Relaxed structures from a DFT study of Cu on Al's site in AlAs (F-43m)

They can include metastable forms, forms that only their symmetry keeps from distorting, and reference structures, such as a clean host or a free molecule. Many lattices were held, and may come from another functional. Learned potentials proposed many of the starting structures, and made any amorphous part.

A supercell with the defect (107 Al, 108 As and 1 Cu atoms, charge -2), relaxed in r2SCAN:
216
Lattice="0 0 17.0359 0 17.0361 0 -17.0361 0 0" pbc="T T T"
Al -11.382 0.001 0
Al -5.655 0 0.001
Cu 0.001 0.001 0
Al -8.518 2.835 0
Al -11.357 5.679 0.004
Al 0.001 5.655 0
Al -14.201 8.518 0
Al -8.518 8.518 -0.001
Al -2.835 8.518 0
Al -5.679 11.358 0.004
Al 0 11.381 0
Al -8.519 14.201 0
Al -14.23 2.806 0.051
Al -2.804 14.231 0.051
As -15.654 1.384 1.382
As -9.942 1.418 1.417
As -4.237 1.417 1.417
As -1.415 4.237 1.417
As -12.771 4.266 1.416
As -7.096 4.257 1.421
As -15.619 7.095 1.417
As -9.934 7.102 1.42
As -4.257 7.096 1.42
As -12.78 9.941 1.42
As -7.103 9.935 1.42
As -1.418 9.942 1.417
As -15.621 12.8 1.415
As -9.941 12.78 1.42
As -4.265 12.772 1.416
As -12.8 15.621 1.415
As -7.095 15.619 1.417
As -1.382 15.656 1.38
Al -8.519 0 2.835
Al -14.231 0.052 2.804
Al -16.984 2.806 2.807
Al -11.365 2.84 2.84
Al -5.662 2.825 2.826
Al -14.196 5.671 2.84
Al -8.516 5.675 2.838
Al -2.825 5.662 2.825
Al -11.361 8.52 2.837
Al -5.675 8.516 2.837
Al 0 8.518 2.835
Al -14.212 11.375 2.824
Al -8.52 11.361 2.837
Al -2.84 11.366 2.839
Al -11.376 14.212 2.824
Al -5.671 14.197 2.839
Al -0.051 14.234 2.803
Al -2.804 16.986 2.804
As -1.417 1.418 4.236
As -15.621 15.622 4.236
As -12.772 1.417 4.264
As -7.096 1.421 4.256
As -15.62 4.266 4.265
As -9.938 4.26 4.259
As -4.257 4.256 4.256
As -12.777 7.099 4.259
As -7.098 7.098 4.259
As -1.421 7.096 4.256
As -15.616 9.941 4.256
As -9.94 9.94 4.258
As -4.26 9.938 4.259
As -12.782 12.782 4.254
As -7.099 12.777 4.259
As -1.417 12.773 4.263
As -9.941 15.616 4.256
As -4.264 15.62 4.263
Al -11.358 0.005 5.678
Al 0 0.001 5.655
Al -14.196 2.84 5.671
Al -8.516 2.838 5.675
Al -2.825 2.825 5.662
Al -17.032 5.679 5.679
Al -11.358 5.678 5.678
Al -5.674 5.673 5.674
Al -14.199 8.521 5.675
Al -8.518 8.518 5.676
Al -2.838 8.516 5.675
Al -11.364 11.363 5.673
Al -5.678 11.359 5.678
Al -0.006 11.358 5.678
Al -14.212 14.212 5.661
Al -8.52 14.199 5.675
Al -2.84 14.197 5.67
Al -5.678 17.032 5.678
As -15.619 1.418 7.094
As -9.934 1.421 7.102
As -4.256 1.421 7.096
As -12.777 4.26 7.098
As -7.097 4.259 7.097
As -1.421 4.257 7.096
As -15.616 7.103 7.101
As -9.937 7.1 7.099
As -4.259 7.097 7.097
As -12.778 9.94 7.096
As -7.1 9.937 7.099
As -1.421 9.935 7.101
As -15.616 12.78 7.095
As -9.94 12.778 7.096
As -4.26 12.777 7.098
As -12.78 15.616 7.095
As -7.102 15.616 7.101
As -1.418 15.619 7.094
Al -14.201 0 8.518
Al -8.518 0 8.518
Al -2.835 0 8.518
Al -11.361 2.838 8.52
Al -5.675 2.837 8.517
Al 0 2.835 8.518
Al -14.198 5.676 8.52
Al -8.518 5.677 8.518
Al -2.838 5.675 8.517
Al -11.36 8.518 8.518
Al -5.677 8.518 8.518
Al -0.001 8.518 8.518
Al -14.199 11.361 8.516
Al -8.518 11.36 8.518
Al -2.838 11.361 8.519
Al -11.361 14.199 8.516
Al -5.675 14.199 8.52
Al 0 14.201 8.518
As -12.78 1.421 9.94
As -7.102 1.42 9.934
As -1.417 1.417 9.942
As -15.615 4.257 9.94
As -9.939 4.259 9.939
As -4.259 4.259 9.938
As -12.777 7.098 9.939
As -7.099 7.099 9.937
As -1.421 7.102 9.934
As -15.616 9.935 9.933
As -9.937 9.937 9.936
As -4.259 9.939 9.939
As -12.777 12.777 9.937
As -7.098 12.777 9.938
As -1.421 12.78 9.939
As -15.619 15.619 9.941
As -9.935 15.616 9.934
As -4.257 15.616 9.94
Al -5.678 0.004 11.358
Al 0.001 0 11.381
Al -14.21 2.825 11.374
Al -8.519 2.837 11.361
Al -2.838 2.839 11.367
Al -11.362 5.674 11.362
Al -5.677 5.677 11.359
Al -0.004 5.678 11.358
Al -14.199 8.516 11.361
Al -8.518 8.518 11.359
Al -2.838 8.519 11.361
Al -17.032 11.357 11.357
Al -11.358 11.358 11.358
Al -5.674 11.363 11.362
Al -14.197 14.197 11.365
Al -8.516 14.198 11.361
Al -2.825 14.211 11.375
Al -11.358 17.032 11.358
As -15.619 1.417 12.799
As -9.94 1.421 12.78
As -4.263 1.416 12.773
As -12.78 4.256 12.78
As -7.098 4.259 12.777
As -1.415 4.264 12.772
As -15.615 7.096 12.779
As -9.939 7.097 12.777
As -4.259 7.098 12.777
As -12.777 9.938 12.776
As -7.097 9.939 12.777
As -1.421 9.94 12.779
As -15.62 12.771 12.771
As -9.938 12.777 12.777
As -4.256 12.78 12.78
As -12.772 15.62 12.771
As -7.096 15.616 12.779
As -1.416 15.62 12.799
Al -8.518 0 14.201
Al -2.804 0.049 14.233
Al -11.374 2.825 14.211
Al -5.669 2.839 14.197
Al -0.049 2.804 14.232
Al -14.211 5.661 14.21
Al -8.519 5.675 14.198
Al -2.838 5.67 14.197
Al -11.361 8.516 14.198
Al -5.675 8.519 14.199
Al 0 8.518 14.201
Al -14.197 11.366 14.196
Al -8.516 11.36 14.198
Al -2.825 11.374 14.21
Al -16.986 14.23 14.231
Al -11.366 14.197 14.196
Al -5.662 14.211 14.211
Al -14.232 16.985 14.232
As -12.8 1.418 15.619
As -7.094 1.417 15.619
As -15.619 4.237 15.619
As -9.94 4.256 15.615
As -4.263 4.264 15.62
As -12.78 7.096 15.615
As -7.101 7.102 15.615
As -1.417 7.095 15.619
As -15.619 9.942 15.618
As -9.935 9.934 15.615
As -4.257 9.94 15.615
As -12.773 12.773 15.619
As -7.097 12.78 15.615
As -1.417 12.799 15.618
As -9.943 15.619 15.618
As -4.237 15.62 15.62
As -1.38 1.381 15.655
As -15.656 15.655 15.653
Al -2.803 2.804 16.987
Al -5.678 5.678 17.032
Al -11.358 11.358 17.031
Al -14.233 14.232 16.984
